GaSnO$_{2}$ [R$\bar{3}$m, #166] by anisotropic Eliashberg theory in r2SCAN -> superconducting temperature by anisotropic Eliashberg theory in r2SCAN 0.2 K